amorphous InGaZnO4 (cooled at 270 K/ps), In atom (bonded to 5 O; to 6 O without the defect; 2.79 Å from the defect) at interstitial H (charge +1; as a hydroxyl; nearest metals Ga at 2.4 Å, In at 2.6 Å, In at 2.8 Å, Zn at 2.9 Å and Ga at 3.1 Å)
functional: DFT-r2SCAN
remark: such values missed their lab check, which had only other elements; a learned potential made the glass
¹¹⁵In NQCC (C_Q): -280 MHz
electric field gradient asymmetry parameter: 0.42